amorphous Si3N4 with 4.3×10¹⁴ cm⁻² NH2 and 4.3×10¹⁴ cm⁻² NH, reaction [C6H4N3]* + Mo(CO)6 → [C6H4N3]Mo(CO)5* + CO at a full inhibitor layer of benzotriazole (bound by benzotriazole + NH2* → C6H4N3* + NH3; 3.4 per nm²), less one molecule per cell,, lateral cell area: 1.16 nm²
functional: optB88-vdW//r2SCAN+rVV10
remark: not checked against measurements; its edge-sharing tetrahedra may be unusually reactive; one patch of a glass that a learned potential made; the separated products may be too high; the slab has a lower form
reaction energy (from the separated reactants to the separated products): 0.32 eV

Ru thermal ALD on Ru(10-15) with Ru(DMBD)(CO)3 as the precursor and NH3 as the co-reactant, doses: 10 Pa for 2 s then 100 Pa for 10 s, with 5 s purges, dmbd: 2,3-dimethylbutadiene
functional: a mean-field microkinetic model on r2SCAN+rVV10//rev-vdW-DF2 (worse than guessing on published processes)
remark: this model missed its lab check; every site acts as a step edge in the model; the model has no sink for the precursor's carbon, so any that stays limits growth; no growth of Ru, with solid C favoured; that may be false, as this functional puts deposition too far uphill; not yet steady
net Ru growth per cycle (200 °C): 0.00 atoms/nm²

elementary step CH3CH(CH3)NCCH2* → CH3C(CH3)NCCH2* + H* at the Ni/Si-terminated (111) surface of NiSi
functional: RPBE//rev-vdW-DF2
activation barrier from the adsorbed reactant: 1.06 eV
energy of the transition state relative to the gas-phase reactant: -0.23 eV

clean Cu2O(111) surface, ordered monolayer of the carboxylic acid C13H10O2 (R-COOH → RCOO* + H*, R = biphenyl-4-yl, H* on a surface anion), grafting density 4.84 molecules/nm², 3 per simulation cell
functional: optB88-vdW on rev-vdW-DF2 geometries
remark: not checked against measurements; a non-stoichiometric surface may be more stable; not every molecule is bonded to the surface; protons moved, so the layer isn't quite the equation's product; includes a rearrangement of the surface
reaction energy per molecule (from the uncoated surface and the gas, negative if favourable): -2.29 eV

(31-42) twin in TaN (WC prototype)
functional: RPBE
remark: not checked against measurements; a lower structure may exist
grain boundary energy: 2.699 J/m²

B4 zinc oxide, Ga incorporated on the Zn sublattice, charge +1, defect conc. 1E20 cm-3, w/o free-carrier scattering
functional: PBEsol (partly with r2SCAN force constants) + T-matrix and Boltzmann transport
remark: the same calculation in r2SCAN missed its lab check on dopants that give free carriers; the defect's scattering is probably a little low; the longest shear waves are probably too slow
mean phonon-defect scattering rate (0.5 THz): 0.0080 ns⁻¹
mean phonon-defect scattering rate (1 THz): 0.12 ns⁻¹

a shorted capacitor of polar (Pca21) ZrO2 (111) between Si-ended CoSi2(111) electrodes, 6 cation planes thick, fluorite-type CoSi2 strained to fit the film, abrupt single-domain model, polarization counted from cubic fluorite, planes counted from the interface that the polarization points away from
functional: r2SCAN+rVV10
remark: not checked against measurements
out-of-plane polar cation-anion offset in cation plane 1: 0.14 Å
out-of-plane polar cation-anion offset in cation plane 2: 0.18 Å
out-of-plane polar cation-anion offset in cation plane 3: 0.17 Å
out-of-plane polar cation-anion offset in cation plane 4: 0.17 Å
out-of-plane polar cation-anion offset in cation plane 5: 0.18 Å
out-of-plane polar cation-anion offset in cation plane 6: 0.22 Å

zinc-blende Ge0.5Si0.5 in F-43m, Cd incorporated on the Si sublattice, chemical potentials referenced to the elemental phases
functional: rev-vdW-DF2 with HSE06 band edges
remark: not checked against measurements
formation energy with Fermi level in mid gap: 1.79 eV
most stable charge with Fermi level in mid gap: -1 e